Simulation summary

[r2SCAN] Ni at the Σ5 (210)[001] symmetric tilt grain boundary in fcc Ag, substituting for Ag 2.5 Å from the boundary plane, one solute atom per 0.75 nm² (remark: this method missed its lab check): segregation energy from a substitutional site in bulk Ag (negative if bound) = -0.20 eV